At the DFT-r2SCAN level, Y segregated to the coincidence interface between Mo(001) and TiN(001) (one solute atom per 0.79 nm², with TiN strained -0.7% and -0.7% to fit a 8:9 surface-cell match at 45° rotation) (remark: this method missed its lab check; an idealized interface, with no sites tried inside the TiN; may not be fully relaxed) shows a Rice-Wang embrittlement energy per solute atom, signed negative for embrittlers and positive for cohesion enhancers, solute ending up on the TiN fracture surface of 2.57 eV and a change in work of separation per unit area, solute on the TiN fracture surface of 0.52 J m⁻².